Calculated properties

We ran HISS on CdHOBr (#186) (under biaxial strain of +4.5% in the (0001) plane, other dimensions fixed) and found that its calculated smallest direct gap is 3.467 eV.
We ran rSCAN on CsRbCaBr4 (#107) (using the CsRbCaCl4 cell parameters) and found that its calculated smallest direct gap is 5.150 eV.